formula & case & method & remark & binding energy (positive = bound) relative to interstitial H located 8.5 Å into the Si, with the Fermi level at the Si valence band maximum [eV] & energy released on capture of an interstitial H atom from 8.5 Å inside the Si with the Fermi level midway between the VBM and CBM of Si [eV] & E_b (relative to H_i at 8.5 Å depth in Si, E_F = E_C of Si, positive if bound) [eV] \\
\hline
boron substituting for silicon with added hydrogen close to the interface between Si3N4 and Si(001) & 3.8 Å into the Si from interface 1 & DFT (r2SCAN) & one site in one model; not checked against measurements & 1.30 & 1.30 & 1.02 \\